{"formula": "PtHgCl₆", "sg": "C2/m, monoclinic", "case": "+3% [001] uniaxial strain, lateral dimensions fixed", "xc": "HSE06+D3", "lowest zone-center optical phonon frequency (negative if imaginary) [cm^-1]": 16.61}